DFT results

crystal  space group  functional  calculated E_gap [eV]
ordered SnSe0.5Te0.5  Pmm2, orthorhombic  optB86b-vdW  0.00